r2SCAN on HSE06 geometries run on bixbyite indium oxide, Sn_In-Zn_In complex, charge +1, spin 1/2, on the In site with 6 O at a mean 2.19 Å and the In site with 6 O at a mean 2.19 Å, about C1 symmetry, nucleus: In with 6 O at 2.15 to 2.19 Å, 2.17 Å from the atom with the most spin (remark: a lower, rearranged state exists; the isotropic part lacks core polarization) finished: isotropic ¹¹⁵In hyperfine coupling a = -119 MHz, axial ¹¹⁵In hyperfine coupling b (A∥ = a + 2b) = -3.33 MHz
DD-PBE0 on HSE06 geometries run on InP (indium phosphide), Se_P-v_P complex, charge +1, spin 1/2, about C1 symmetry, nucleus: In with 4 P at 2.55 to 2.57 Å, 8.4 Å from the atom with the most spin (remark: this charge is never the stable one; the isotropic part lacks core polarization) finished: isotropic ¹¹⁵In hyperfine coupling a = 117 MHz, axial ¹¹⁵In hyperfine coupling b (A∥ = a + 2b) = 6.86 MHz